## La/Mo co-doped tetragonal Hf0.5Zr0.5O2 (P42/nmc) with 12.5% La and 6.25% Mo on the cation sites, stress-free, one quasi-random Hf13Zr13La4Mo2O64 cell
DFT-LDA results
remark: not checked against measurements; the tetragonal cell is distorted, and is tetragonal only on average
pseudocubic lattice parameter, shortest axis: 5.080 Å
intermediate axis length of the pseudocubic unit cell: 5.121 Å
length of the longest pseudocubic cell edge: 5.183 Å

## GeO2 glass, reaction Ge-O + CH3OH → Ge-OCH3 + H-O of one molecule with one Ge-O bond, at one 1.76 Å bond picked as typical, with the attacked Ge bonded to 4 O, and the leaving O to 2 Ge at an angle of 116° to the bond, with the molecule beside it, before it reacts
r²SCAN+rVV10 results
remark: a learned potential made the glass
distance between the attacked Ge and the leaving O: 1.80 Å
distance between the attacked Ge and the O of the molecule: 2.16 Å
O–H distance (O from the molecule, H the transferred atom): 0.98 Å
distance between the leaving-group oxygen and the transferring hydrogen: 2.50 Å

## aluminium nitride, Li_{Al}-Ga_{Al}, charge -1, spin 1/2, about Cs symmetry
r²SCAN on HSE06 geometries results
total spin-up minus spin-down population of the Al atoms: 0.00 electrons
total spin-up minus spin-down population of the Ga atoms: -0.01 electrons
total spin-up minus spin-down population of the Li atoms: 0.02 electrons
total spin-up minus spin-down population of the N atoms: 0.99 electrons

## beta-gallium sesquioxide [C2/m, no. 12], Cl_{O}-Ca_{Ga}, charge +1, spin 1/2, on the O site with 3 Ga at a mean 1.91 Å and the Ga site with 6 O at a mean 2.00 Å, about C1 symmetry, nucleus: Ga with 4 O at 1.83 to 1.87 Å, 4.32 Å from the atom with the most spin
HSE results
remark: the isotropic part lacks core polarization
gallium-69 hyperfine parameter along the principal axis of weakest coupling: -2.51 MHz
gallium-69 hyperfine parameter along the principal axis of second-strongest coupling: -6.60 MHz
gallium-69 hyperfine parameter along the principal axis of strongest coupling: -7.10 MHz

## bare, distorted (100) surface of cubic TaN, C atom (bonded to 3 H and C) of intact adsorbed BuSH, coverage 0.65 per nm²
PBEsol ΔSCF on r²SCAN+rVV10 geometries results
remark: not checked against measurements; the thin slab distorts; the surface is metastable, as it has a lower form; the slab is probably too thin, so it may be 0.4 eV off; the hole is probably overscreened in this small cell
core-level C 1s binding-energy shift (relative to C bonded to 3 H and C in gaseous BuSH, after adding the adsorbate-free surface's work function): -1.46 eV

## ordered Hf0.5Zr0.5O2 [Pc, no. 7], point defect N_{i}, net spin 0 μB at charge +1 and 1 μB at charge 0
r²SCAN results
mass-weighted atomic displacement between the relaxed +1 and 0 charge states: 4.76 amu^½ Å
largest single-atom relaxation between charge states +1 and 0: 0.62 Å

## amorphous In-Ga-Zn oxide (In:Ga:Zn = 1:1:2), Zn atom (bonded to 4 O at 1.94 to 2.14 Å) (the higher in coupling of 2 such), defect-free, quenched sample 7
LAK on r²SCAN geometries results
remark: such values missed their lab check; a learned potential made the glass
⁶⁷Zn quadrupole coupling C_Q (eQV_zz/h): 25.4 MHz

## dissociative electron attachment to gas-phase HfF4(AsH3) producing HfF4⁻ and AsH3
CCSD(T)//ωB97X-D3(BJ) results
remark: not checked against measurements
thermodynamic threshold (T = 0 K): -0.11 eV